Q: What does PET-OMAD-S (machine-learned potential) give for AlCu6Ge (space group No. 123)?
A: The ΔH_mix relative to Cu3Ge (Pm-3m) and Cu3Al (Pm-3m) is -0.830 meV atom⁻¹.

Task: estimate the WC result for Al3Cu12Ge (space group No. 229) (remark: doubtful: it includes the strain energy of another functional's geometry).
Answer: ΔH_mix relative to Cu3Ge (Pm-3m) and Cu3Al (Pm-3m) 1.233 meV atom⁻¹